Simulation summary

Q: What does r2SCAN ΔSCF on r2SCAN+rVV10 geometries give for a surface Ir atom (bonded to 9 Ir, and to C of the adsorbate; 1.1 Å below the adsorbate-free surface's top heavy atom) beside intact adsorbed CO on Ir(111), with a quarter layer of O in fcc hollows (2×2) (coverage 0.98 per nm²)?
A: The core-level Ir 4f7/2 binding energy (from the Fermi level, calibrated to one measured line) is 60.97 eV, the core-level Ir 4f7/2 binding-energy shift (relative to the substrate's own line) is 0.16 eV, the initial-state part of the Ir 4f7/2 shift (relative to the substrate's own line) is -0.21 eV and the final-state (screening) part of the Ir 4f7/2 shift (relative to the substrate's own line) is 0.37 eV.

Task: estimate the LAK on r2SCAN geometries result for an In atom (neighbours O at 2.12, 2.15, 2.19, 2.21, 2.26 and 2.43 Å; nearest metal Zn at 3.11 Å; 5.46 Å from the defect) at an O vacancy holding one H (charge 0; as H on metal; the missing O was bonded to 4 In; nearest metals In at 2.0 Å, In at 2.2 Å, In at 2.2 Å, In at 2.7 Å and Zn at 3.6 Å) in amorphous In-Zn oxide (In:Zn = 2:1) (remark: a learned potential made the glass; it may ionize in a larger cell; this form is never the stable one in HSE06).
Answer: net s spin on the atom (in its PAW sphere) 0.003 electrons, net p spin on the atom (in its PAW sphere) 0.002 electrons and net d spin on the atom (in its PAW sphere) 0.001 electrons

Task: estimate the PBEsol on r2SCAN+rVV10 geometries result for (111)-oriented polar orthorhombic Hf₀.₅Zr₀.₅O₂ (space group Pca2_1) between short-circuited (0001)-oriented ruthenium electrodes (6 cation planes thick, ordered alloy, hcp Ru strained to fit the film, abrupt single-domain model, polarization counted from cubic fluorite, with W in place of all the outermost cations and 1 O added for each outermost cation at its top interface) (remark: not checked against measurements).
Answer: difference between the polarities in the two interfaces' mean electron barrier (polarized up minus down) -0.25 eV and energy difference between the polarities (polarized up minus down) -0.34 J/m²

Task: estimate the LAK on r2SCAN geometries result for Si (Fd-3m) with Ga on 1.56% of the Si sites (7.7×10²⁰ cm⁻³) (periodic array of neutral dopants, at the undoped r2SCAN lattice, no spin-orbit coupling) (remark: the same calculation in HSE06 missed its lab check).
Answer: calculated change in the band gap on doping (between the host-like band edges) -0.079 eV

Q: What does r2SCAN+rVV10 give for polar orthorhombic HfO₂ (space group Pca2_1) with 6.25% of the cations replaced by In and 6.25% by Ta (zero pressure, single Hf₂₈In₂Ta₂O₆₄ SQS realization, uniform (no nucleation or domain walls) switching via Pbcm with through-plane O displacement past the cations) (remark: not checked against measurements)?
A: The switching barrier is 161.5 meV per formula unit, the energy of the reversed state relative to the start, with the dopants left in place is 0.7 meV per formula unit and the spontaneous polarization (half the charge switched along c) is 68.3 μC/cm².

Q: What does r2SCAN molecular dynamics give for one impact of a neutral 35 eV Ar atom on Si(100)-2×1 fully covered by Br-Si-Si-Br dimers (incident along the normal, aimed at a point 0.1 Å from the highest Si atom, on a line that passes 0.77 Å from Br 2.1 Å above the top and 0.10 Å from Si at the top, slab at 0 K, depths below the host's highest atom, negative above it) (remark: one trajectory, not a mean)?
A: The kinetic energy of the slab (at 32.4 fs) is 17.56 eV, the kinetic energy of the slab (at 41 fs) is 19.28 eV, the kinetic energy of the slab (at 69.5 fs) is 25.65 eV, the kinetic energy of the slab (at 82.8 fs) is 21.60 eV, the kinetic energy of the slab (at 95.6 fs) is 18.31 eV and the kinetic energy of the slab (at 122.6 fs) is 16.29 eV.

Q: What does harmonic transition-state theory on optB88-vdW//rev-vdW-DF2 give for the Ti(CH₃)F₃* → TiF₃* + CH₃* step on the Al-terminated (110) facet of γ-TiAl (remark: the same calculation in rev-vdW-DF2 missed its lab check on barriers)?
A: The log10 of the forward rate constant in s⁻¹ (200 °C) is 3.1, the log10 of the forward rate constant in s⁻¹ (300 °C) is 5.0, the log10 of the forward rate constant in s⁻¹ (400 °C) is 6.3 and the log10 of the backward rate constant in s⁻¹ (300 °C, per site at unit coverages) is 9.2.

Q: What does B2GP-PLYP-D3(BJ)//ωB97X-D3(BJ) give for dissociative electron ionisation of an isolated RhO₂ molecule giving neutral RhO, O⁺ and 2 outgoing electrons (remark: not checked against measurements)?
A: The thermochemical threshold energy at 0 K is 18.42 eV.

Q: What does HSE06 hybrid DFT give for a substitutional B impurity at the O site (B_O) in tetragonal zirconia (remark: an unsure finite-size correction; the host's gap may be too narrow)?
A: The transition level above valence band (+5/-3) is 4.55 eV and the transition level below conduction band (+5/-3) is 1.19 eV.

Q: What does r2SCAN+rVV10 give for tetragonal (P42/nmc) HfO2 with Al on 6.25% of the cation sites, Y on 6.25% of the cation sites and compensating vacancies on 3.12% of the O sites (stress-free, one quasi-random Hf28Al2Y2O62 cell) (remark: not checked against measurements; the tetragonal cell is distorted, and is tetragonal only on average)?
A: The Hill bulk modulus is 215 GPa and the Hill shear modulus is 75 GPa.

Task: estimate the rev-vdW-DF2//r2SCAN+rVV10 result for aniline adsorbed on AlN(0001) with 75% of the surface Al atoms bearing NH₂ and 25% bearing NH₃ (surface cell area 1.00 nm²) (remark: not checked against measurements; the polar slab has an unscreened field).
Answer: molecular adsorption energy (negative if bound) -0.56 eV

Q: What does PBE0-D3(BJ) give for the gas-phase reaction WO2F2 → WOF2 + O (remark: not checked against measurements)?
A: The reaction enthalpy at 298 K is 677.9 kJ/mol and the reaction entropy at 298 K and 1 bar is 150 J/(mol K).

Q: What does RPBE at r2SCAN's lattice give for interstitial H in zinc-blende InP in F-43m (charge +1, C3v symmetry, local vibrational mode: the highest of 4 found about its light atoms, mainly a stretch of P-H) (remark: further local modes may be missing)?
A: The harmonic wavenumber (64-site cell, one k-point) is 2338 cm-1.

Task: estimate the r2SCAN with HSE06 band edges result for the As interstitial (Asᵢ) in PZT 50/50 (Pb₂ZrTiO₆) in R3m, #160 (remark: a lower state may be missing; a charge may not be stable; the host's gap is unsure).
Answer: transition level above valence band (+3/+2) 2.33 eV, transition level below conduction band (+3/+2) 1.54 eV, transition level above valence band (+2/+1) 2.49 eV and transition level below conduction band (+2/+1) 1.39 eV

Task: estimate the r2SCAN meta-GGA result for N on S's site in 2H-MoS2 in P63/mmc (2H polytype, at the measured lattice, charge 0, C3v symmetry, local vibrational mode: the 2nd highest of 3, 2-fold degenerate).
Answer: harmonic wavenumber 558 cm-1, harmonic wavenumber (from the fewer displacements used to compare functionals) 562 cm-1 and harmonic wavenumber (¹⁵N in place of ¹⁴N at the defect's N) 541 cm-1

Q: What does rev-vdW-DF2//r2SCAN+rVV10 give for the etch step *AlBr2 + *Br → AlBr3(g) (the Al is an adatom, and takes Br from the terrace) on Al(111) with its terrace covered by 3.6 Br per nm² (1.10 nm² supercell) (remark: not checked against measurements)?
A: The activation barrier is 0.01 eV, the reverse barrier (from the adsorbed products) is 0.34 eV and the overall barrier (largest rise from any state to a later one, desorption included) is 1.48 eV.